DFT results

- stannic sulfide in #166, ultrathin sheet, 3 layers: HSE06+D3 me* 0.37 m₀
- Ga4N3P in #160, (11-20) surface, 8.3 Å film: r²SCAN IP 5.00 eV